Simulation summary

Task: estimate the r2SCAN+D3(BJ) result for Sb substituting for Sn (next to 6 S) in Sn2S3Se [P3m1] (1 in 8).
Answer: substitution energy E_sub 1.18 eV

Task: estimate the PBEsol result for an I_Te center in Nb5 Te1 [C2/m] (1/4 substitution).
Answer: substitution energy E_sub 1.45 eV

Q: What does r2SCAN+D3(BJ)-ATM give for Mg substituting for Li in Li2LaAlO4 [I-42m] (1 in 8)?
A: The substitution energy E_sub is 2.31 eV.

Task: estimate the BEEF-vdW result for a Hf_Sr center (next to 3 Au and 4 Cu) in Au1 Cu1 Sr2 [P2_1/m] (1/16 substitution) (remark: doubtful: it includes the strain energy of another functional's geometry).
Answer: substitution energy E_sub 1.82 eV

Q: What does r2SCAN give for a Sb_Ge center (site 4 of 6) in Ge11 Sn1 [C2] (1/22 substitution)?
A: The substitution energy E_sub is 0.46 eV.

Task: estimate the mBEEF result for a Se_As center (next to 4 In) in ordered In0.875Ga0.125P0.5As0.5 [Pmm2] (1/8 substitution) (remark: doubtful: it includes the strain energy of another functional's geometry).
Answer: substitution energy E_sub 0.08 eV

Q: What does PET-OMAD-S (machine-learned potential) give for a Cl_Se center (6-fold site) in Ba1 Cu4 Se3 [Cmcm] (1/12 substitution)?
A: The substitution energy E_sub is 0.12 eV.

Task: estimate the PBEsol result for As substituting for S in LiLuS2 [R-3m] (1 in 14).
Answer: substitution energy E_sub 3.33 eV